DFT results

Within hybrid DFT (HSE06), NbMoSi [Fmmm, #69] is found to have an average DOS within approximately ±0.2 eV of the Fermi level of 0.641 states/eV per atom.
CaPtBr6 [R-3, #148] was studied in hybrid DFT (HSE06), where its calculated direct gap Eg,dir equals 2.494 eV.
Within DFT-PBEsol, NaPtPS2O2 [Ima2, #46] is found to have a total (electronic + ionic) dielectric constant of 7.
Within DFT-PBEsol, GaAl2BP4 [R3m] is found to have a min. optical phonon freq. at Γ (imag. as negative) of 73.77 cm⁻¹.